DFT results

formula, case, functional, remark, "ΔE_rem (minimum over sites found, any ligands supplied by the surface) [eV]"
"Si0.5Ge0.5(100)-(2×1), with one H on each dimer atom, after adsorbing 1.6 O per nm²", "removal of one surface atom as SiH(g), 1.23 nm² cell", r2SCAN+rVV10, "not checked against measurements; a rebuilt layer, which a real surface needn't reach; an upper bound; one random arrangement of the alloy", 5.65
"partially Br-substituted Si(100)-(2×1):H (one H per dimer atom, 5.1 H nm⁻² exchanged for Br)", "removal of one surface atom as SiBr4(g), 1.18 nm² slab cell", RPBE//r2SCAN+rVV10, not checked against measurements; an upper bound, 4.60
rearranged F-bearing amorphous Al2O3 surface at an adsorbed HF coverage of 3.6 nm⁻², "removal of one surface atom as H2O(g), 1.11 nm² slab cell", HSE06//r2SCAN+rVV10, "not checked against measurements; a rebuilt layer, which a real surface needn't reach; an upper bound; one patch of a glass that a learned potential made", 1.45
"O-precovered Mo(110) (θ_O = 0.5 ML, 2×1, threefold hollows) after F adsorption to a coverage of 21.5 nm⁻²", "removal of one surface atom as MoOF4(g), 1.12 nm² slab cell", RPBE//r2SCAN+rVV10, "not checked against measurements; a rebuilt layer, which a real surface needn't reach; an upper bound", 0.59
hydroxylated (-111) surface of monoclinic HfO2 (2.3 μ1-OH and 2.3 bridging OH per nm²) with 3.1 HF per nm² adsorbed, "removal of one surface atom as H2O(g), 1.31 nm² slab cell", HSE06//r2SCAN+rVV10, not checked against measurements; an upper bound, 0.84
"O-covered Al(110) at a coverage of 1.1 O atoms/nm², starting from the clean surface", "removal of one surface atom as Al(g), 0.90 nm² slab cell", RPBE//r2SCAN+rVV10, not checked against measurements; an upper bound, 3.41
monolayer MoS2 + 2.9 H/nm² adsorbed, "removal of one surface atom as H2S(g), 1.40 nm² slab cell", rev-vdW-DF2//r2SCAN+rVV10, not checked against measurements; an upper bound, -2.01
"AlN(10-10), with one NH2 on each top Al and one H on each top N, after adsorbing 2.2 HF per nm²", "removal of one surface atom as NH3(g), 0.93 nm² cell", RPBE//r2SCAN+rVV10, not checked against measurements; an upper bound, 1.95
"initially bare amorphous InGaZnO4, after adsorbing 15.5 H per nm²", "removal of one surface atom as H2O(g), 1.16 nm² cell", rev-vdW-DF2//r2SCAN+rVV10, "not checked against measurements; a rebuilt layer, which a real surface needn't reach; an upper bound; electrons probably enter the slab's conduction band, so it's sensitive to the cell and method; one patch of a glass that a learned potential made", 1.26
"F-adsorbed Ge(100) (θ = 7.8 F/nm², clean starting surface: p(2×2), buckled dimers)", "removal of one surface atom as GeF2(g), 1.28 nm² slab cell", rev-vdW-DF2//r2SCAN+rVV10, "not checked against measurements; a rebuilt layer, which a real surface needn't reach; an upper bound", 1.29
"Cl-covered InP(110) at a coverage of 16.3 Cl atoms/nm², starting from the clean surface", "removal of one surface atom as InCl3(g), 1.47 nm² slab cell", rev-vdW-DF2//r2SCAN+rVV10, "not checked against measurements; a rebuilt layer, which a real surface needn't reach; an upper bound", 1.56
"rearranged form of fluorinated β-Ga2O3(010), with terminal F and bridging F, after adsorbing 0.7 HF per nm²", "removal of one surface atom as GaF3(g), 1.37 nm² cell", RPBE//r2SCAN+rVV10, "not checked against measurements; a rebuilt layer, which a real surface needn't reach; an upper bound", 2.08
"O-covered Cu(100) at a coverage of 11.8 O atoms/nm², starting from the clean surface", "removal of one surface atom as CuO(g), 1.01 nm² slab cell", rev-vdW-DF2//r2SCAN+rVV10, "not checked against measurements; a rebuilt layer, which a real surface needn't reach; an upper bound", 5.17
"hydroxylated anatase TiO2(001), with 4.7 terminal OH per nm², after replacing 4.7 OH per nm² by Cl", "removal of one surface atom as TiCl4(g), 1.28 nm² slab cell", rev-vdW-DF2//r2SCAN+rVV10, not checked against measurements; an upper bound, 4.08
"4H-SiC(0001), with one H on each top Si atom, after replacing 12.2 H per nm² by F", "removal of one surface atom as CF4(g), 0.98 nm² slab cell", rev-vdW-DF2//r2SCAN+rVV10, "not checked against measurements; a rebuilt layer, which a real surface needn't reach; an upper bound; on the hexagonally stacked one of this polytype's two terraces", 14.20
"reconstructed, F-bearing fluorinated wurtzite ZnO(10-10) surface with 4.5 HF/nm² adsorbed", "removal of one surface atom as H2O(g), 1.34 nm² slab cell", rev-vdW-DF2//r2SCAN+rVV10, "not checked against measurements; a rebuilt layer, which a real surface needn't reach; an upper bound", 1.26
"fluorinated monoclinic ZrO2(001) at 7.5 bridging F per square nanometre, following adsorption of 5.6 HF per square nanometre", "removal of one surface atom as ZrF4(g), 1.07 nm² slab cell", r2SCAN+rVV10, "not checked against measurements; a rebuilt layer, which a real surface needn't reach; an upper bound", 4.37
"H-covered TiN(100) at a coverage of 22.4 H atoms/nm², starting from the clean surface", "removal of one surface atom as TiH(g), 0.71 nm² slab cell", r2SCAN+rVV10, "not checked against measurements; a rebuilt layer, which a real surface needn't reach; an upper bound", 7.44
"Br-covered Ru(0001) at a coverage of 11.9 Br atoms/nm², starting from the clean surface", "removal of one surface atom as RuBr4(g), 0.76 nm² slab cell", RPBE//r2SCAN+rVV10, "not checked against measurements; a rebuilt layer, which a real surface needn't reach; an upper bound", -0.44
rearranged F-bearing amorphous SiO2 surface in which 2.8 O atoms per nm² have each been replaced by 2 F, "removal of one surface atom as SiF4(g), 1.45 nm² slab cell", HSE06//r2SCAN+rVV10, not checked against measurements; an upper bound; one patch of a glass that a learned potential made, 3.55
"initially bare NiSi(010), in the setting Pnma, whose b is the shortest axis, after adsorbing 14.2 Cl per nm²", "removal of one surface atom as NiCl2(g), 1.13 nm² cell", rev-vdW-DF2//r2SCAN+rVV10, "not checked against measurements; a rebuilt layer, which a real surface needn't reach; an upper bound; the starting surface has a lower form", 3.28
"GaN (0001) face bearing H2O on one in four first-layer Ga atoms and OH on all the others, once it has adsorbed 5.7 HF/nm²", "removal of one surface atom as GaF3(g), 1.05 nm² slab cell", rev-vdW-DF2//r2SCAN+rVV10, "not checked against measurements; a rebuilt layer, which a real surface needn't reach; an upper bound; the polar slab has an unscreened field; the starting surface has a lower form", 3.33